SevenNet-l3i5 (machine-learned potential) gives the neutral point defect V(Ag) in LaAu₂AgAl₂ [P3̄m1] (24-atom cell, from the pure elements) a ΔEf of 0.58 eV.
r²SCAN predicts that the neutral point defect Pt(Ge) in ScPtGe [Pnma] (24-atom cell, from the pure elements) has a ΔEf of 0.55 eV.
r2SCAN+rVV10 predicts that the neutral point defect Oᵢ in lead zirconate [Imma] (30-atom cell, from the pure elements) has a ΔEf of 2.71 eV.
HSE06 gives the neutral point defect V(Mg) in MgGa₂ [Fd3̄m] (48-atom cell, Ga-rich) (remark: doubtful: it includes the strain energy of another functional's geometry) a ΔEf of 0.45 eV.
r²SCAN gives a neutral Sb interstitial in LaPt3Sb [I4mm] (25-atom cell, from the pure elements) (remark: doubtful: the cell, or its vacuum, may be too small for this result) a ΔEf of 1.23 eV.
PET-OMat-S (machine-learned potential) gives a neutral P vacancy in Ga3PSb2 [P3m1] (24-atom cell, from the pure elements) a ΔEf of 2.20 eV.
OFR2 gives the neutral point defect Fe(Ga) in Fe₂NiGa inverse Heusler alloy (32-atom cell, from the pure elements) (remark: doubtful: it includes the strain energy of another functional's geometry) a ΔEf of 0.82 eV.
r2SCAN+rVV10 gives a neutral H interstitial in TiTa2VSi8 [C2] (36-atom cell, from the pure elements) (remark: doubtful: it includes the strain energy of another functional's geometry) a ΔEf of 1.39 eV.
HSE06 predicts that the neutral point defect V(Y) (11-fold site) in Y₆NiSb₂ [P6̄2m] (27-atom cell, from the pure elements) (remark: doubtful: it includes the strain energy of another functional's geometry) has a ΔEf of 2.01 eV.
rSCAN predicts that the neutral point defect As(Ru) (next to 2 As and 4 P) in RuAsP [P2/m] (24-atom cell, from the pure elements) (remark: doubtful: it includes the strain energy of another functional's geometry) has a ΔEf of 4.70 eV.
WC predicts that the neutral point defect V(Ag) in L12 AgCu₃ [Pm3̄m] (32-atom cell, Ag-rich) (remark: doubtful: it includes the strain energy of another functional's geometry) has a ΔEf of 1.60 eV.
LAK predicts that the neutral point defect Si(Zr) in ZrTi₂SiO₈ [Cmmm] (48-atom cell, from the pure elements) (remark: doubtful: it includes the strain energy of another functional's geometry) has a ΔEf of 3.02 eV.
rVV10 gives a neutral S-on-Se antisite in AlPS2Se2 [P222] (24-atom cell, from the pure elements) a ΔEf of -0.55 eV.
r²SCAN gives the neutral point defect V(Sr) in SrBiBS₄ [P1̄] (28-atom cell, from the pure elements) a ΔEf of 6.52 eV.
PET-OMAD-S (machine-learned potential) predicts that the neutral point defect Pdᵢ in Pd₂Te₃ [R3̄m] (35-atom cell, Pd-rich) has a ΔEf of -0.03 eV.
GAM predicts that the neutral point defect V(Sn) in SnGe₂C [P6̄m2] (32-atom cell, from the pure elements) (remark: doubtful: it includes the strain energy of another functional's geometry) has a ΔEf of 2.56 eV.